compound & space group & system & functional & remark & formation enthalpy [eV] \\
\hline
Sn4S7Te & R3m & neutral S-on-Sn antisite (next to 5 S and 1 Te), 24-atom cell, from the pure elements & DFT (LDA) & doubtful: it includes the strain energy of another functional's geometry & 2.2 \\
ordered Zr$_{0.5}$Ti$_{0.5}$Si & Pmc2$_1$ & neutral Zr on the Ti site (Zr$_\text{Ti}$), 32-atom cell, chemical potentials of the pure elements & DFT (PBEsol) & - & -0.4 \\
TaWS4 & P-6m2 & neutral W vacancy, 24-atom cell, from the pure elements & DFT (PBE) & doubtful: it includes the strain energy of another functional's geometry & 6.1 \\
sillimanite (Al$_2$SiO$_5$) & - & neutral O vacancy (V$_\text{O}$) (next to 3 Al), 32-atom cell, chemical potentials of the pure elements & DFT (PBEsol) & - & 6.7 \\